bare Co(0001), B atom (in B2H5; bonded to 3 H and B, and to 3 Co of the surface) of the adsorbed product of the step B2H6 → H* + B2H5* (B2H6 dissociates at its B-H bond), coverage 1.19 per nm² by PBEsol ΔSCF on r²SCAN+rVV10 geometries (remark: not checked against measurements; the product may have lower forms) => core-level B 1s binding-energy shift (relative to B bonded to 4 H and B in gaseous B2H6, after adding the adsorbate-free surface's work function) -2.11 eV
hexagonal BN, complex formed by a carbon-on-boron substitution and a boron-site vacancy (CB–VB), at the measured lattice, charge -2, atom: B with 4 N at 1.54 to 1.62 Å, 1.6 Å from the defect by HSE06 ΔSCF on r²SCAN geometries (remark: such values missed their lab check, which had only other elements) => core-level B 1s binding-energy shift (relative to the perfect crystal) -1.85 eV